Compound; Symmetry; Case; Method; Remark; Isotropic hyperfine parameter a for ¹⁸³W [MHz]
ordered Hf0.5Zr0.5O2; Pc, monoclinic; W_Hf–La_Zr, polar orthorhombic phase, Hf and Zr in alternate (001) planes, charge -3, spin 1, about C1 symmetry, nucleus: W with 6 O at 2.07 to 2.29 Å and 1 Zr at 2.85 Å, part of the defect and with the most spin; PBEsol on HSE06 geometries; "transition-metal guests' couplings missed their lab check; much of the isotropic part may be the PAW potential's error; the PAW potential made test molecules' isotropic parts too large; the orbital term is left out, and may be large; the isotropic part lacks core polarization"; -82.6
InGaZnO4; P2/m, monoclinic; W_In–Mg_Zn, Ga and Zn ordered in rows, charge +1, spin 1, on the In site with 6 O at a mean 2.19 Å, about C1 symmetry, nucleus: W with 6 O at 2.02 to 2.12 Å, part of the defect and with the most spin; DD-PBE0 on HSE06 geometries; "transition-metal guests' couplings missed their lab check; sensitive to the k-mesh; much of the isotropic part may be the PAW potential's error; the PAW potential made test molecules' isotropic parts too large; rough, as it's sensitive to the k-mesh; the orbital term is left out, and may be large; the isotropic part lacks core polarization"; -138